Compound; Symmetry; Case; Theory; Remark; Substitutional energy [eV]
Ni2 Pd1 Se2; C2/m; Mg_Ni center, 1-in-16 replacement; hybrid DFT (HSE06); doubtful: it includes the strain energy of another functional's geometry; -1.25